First-principles data

Formula; Case; Method; Remark; E_b (positive if bound) vs. interstitial F 5.1 Å into amorphous InGaZnO4, E_F at the valence band maximum of amorphous InGaZnO4 [eV]; E_B, positive when bound, relative to interstitial F 5.1 Å deep in amorphous InGaZnO4, E_F at the centre of the amorphous InGaZnO4 gap [eV]
an O vacancy with added F near the interface of amorphous SiO2 on amorphous InGaZnO4; 2.2 Å into the amorphous InGaZnO4 from interface 1; DFT-HSE06; "one site in one model; a lower structure may be missing; not checked against measurements"; -0.88; 1.74